At the r2SCAN level, Sc8IrIn2 (No. 71) shows a K0 of 72 GPa.
At the r2SCAN level, La3RhAg (Cmcm) shows a K0 of 44 GPa.
At the r2SCAN level, Ni2PdPt2 (No. 12) shows a K0 of 213 GPa.
At the r2SCAN+U level, LaNiO2(O2) (No. 2) shows a K0 of 111 GPa.
According to r2SCAN+rVV10, ordered SnTe0.5S0.5 (No. 26) has a K0 of 29 GPa.
According to r2SCAN, PrCrGe3 (No. 194) has a K0 of 81 GPa.
At the r2SCAN level, Ti2Co6C (No. 225) shows a K0 of 244 GPa.
According to r2SCAN, YPdPt2Ga2 (P-3m1) has a K0 of 136 GPa.
At the r2SCAN level, CaAu2S2 (No. 141) shows a K0 of 47 GPa.
At the r2SCAN level, La2IrGa3 (Cm) shows a K0 of 76 GPa.
At the r2SCAN+rVV10 level, BaEr2Se4 (Pnma) shows a K0 of 60 GPa.
At the r2SCAN+U+rVV10 level, VF4 (No. 65) shows a K0 of 28 GPa.
At the r2SCAN level, Zr2Nb2Pt (No. 139) shows a K0 of 157 GPa.
At the r2SCAN+rVV10 level, Sr2BiAs2 (No. 127) shows a K0 of 49 GPa.
According to r2SCAN, NbCo3B2 (No. 191) has a K0 of 292 GPa.
According to r2SCAN, LaYRhPd (No. 38) has a K0 of 84 GPa.
At the r2SCAN level, Rh3CuIn4 (No. 139) shows a K0 of 148 GPa.
At the r2SCAN+rVV10 level, Sc2SnSe4 (No. 227) shows a K0 of 55 GPa.
At the r2SCAN+U level, Sr2FeGe2O7 (No. 18) shows a K0 of 80 GPa.
According to r2SCAN, KAg3Se2 (C2/m) has a K0 of 33 GPa.
At the r2SCAN level, Ca4La (No. 166) shows a K0 of 19 GPa.
At the r2SCAN+rVV10 level, NaRuH2Cl8 (No. 12) shows a K0 of 12 GPa.
At the r2SCAN level, CaLa2Pt9 (No. 166) shows a K0 of 166 GPa.
At the r2SCAN+rVV10 level, UO2(OH)2 (Cmce) shows a K0 of 66 GPa.
According to r2SCAN, CaCuSb (No. 194) has a K0 of 58 GPa.
According to r2SCAN, V2CrFe (P4/mmm) has a K0 of 114 GPa.
At the r2SCAN level, Sc5AgZn4 (No. 123) shows a K0 of 84 GPa.
According to r2SCAN, Mg2MnTi2S6 (No. 12) has a K0 of 73 GPa.
According to r2SCAN+rVV10, ZnSnAs2 (No. 160) has a K0 of 62 GPa.
According to r2SCAN, Y2TaRu3 (No. 65) has a K0 of 157 GPa.
According to r2SCAN, Y2Fe2C3 (No. 12) has a K0 of 132 GPa.
According to r2SCAN, Ti6Al2N (No. 139) has a K0 of 143 GPa.